Calculated properties

Ge_C (next to 4 Si) in HfWSi2C4 (P3m1, no. 156) (1-in-16 replacement) was studied in DFT-r2SCAN, where its substitution energy equals 2.47 eV. Within DFT-HSE06, Mo_W in WZn6 (Fm-3m, no. 225) (1-in-4 replacement) is found to have a substitution energy of -0.51 eV. Pb_Hf in HfNi2Si2 (I4/mmm, no. 139) (1-in-5 replacement) was studied in DFT-HSE06, where its substitution energy equals 4.52 eV. Within PET-OMat-S (machine-learned potential), Hf_Sc in ScRuGa5 (P4/mmm, no. 123) (1-in-4 replacement) is found to have a substitution energy of 0.53 eV. Within DFT-r2SCAN, Ag_Mg in Mg2La3Au3Sn (Amm2, no. 38) (1-in-8 replacement) is found to have a substitution energy of 0.44 eV. O_F (4-fold site) in Na2ScAgF6 (R3, no. 146) (1-in-24 replacement) was studied in DFT-PBEsol, where its substitution energy equals 3.24 eV. Mo substituting for In in zinc-blende InP (F-43m) (1 in 16) was studied in DFT-HSE06 (remark: doubtful: it includes the strain energy of another functional's geometry), where its substitution energy equals 2.26 eV. Ta_Ca in triclinic CaGe2O5 (1-in-4 replacement) was studied in DFT-PBEsol, where its substitution energy equals 4.60 eV. Within SOGGA, Hg_In in Zn2InPN4 (Pmn2_1, no. 31) (1-in-4 replacement) (remark: doubtful: it includes the strain energy of another functional's geometry) is found to have a substitution energy of 3.07 eV. Within DFT-PBEsol, Co_Cu in CaNi3CuB (P6/mmm, no. 191) (1-in-6 replacement) is found to have a substitution energy of 0.84 eV. Within DFT-HSE06, Zn substituting for Cu in La2Pd2Cu (C2/m) (1 in 6) (remark: doubtful: it includes the strain energy of another functional's geometry) is found to have a substitution energy of -0.56 eV. Ta_Hf in HfFeZn4 (F-43m, no. 216) (1-in-4 replacement) was studied in OFR2 (remark: doubtful: it includes the strain energy of another functional's geometry), where its substitution energy equals 1.27 eV.